- monoclinic KO3Cl(010) slab (space group P21/m), 11.2 Å thick layer: PBEsol E_vac − E_VBM 6.76 eV
- MoSeTe (space group R3m), sheet, 3 layers: HSE06@PBE (remark: doubtful) E_vac − E_VBM 5.46 eV